First-principles data

crystal, symmetry, theory, density [g cm⁻³], average nearest-neighbour interatomic distance [angstrom], cell parameter a [angstrom], average distance from the Nb site to its 16 nearest neighbors [angstrom]
Cu5 Nb1, "F4̄3m, #216", r2SCAN, 8.993, 2.507, 6.719, 2.817